formula & symmetry & system & method & result \\
\hline
tungsten(VI) sulfide & Imma & - & GGA-PBEsol & volume 18.8 Å³ per atom \\
monoclinic InGaO3 & C2/m & +1.5% biaxial strain in the (001) plane & GGA-PBEsol & energy relative to the unstrained cell 4.395 meV/atom; mean in-plane stress, positive in tension 4.016 GPa \\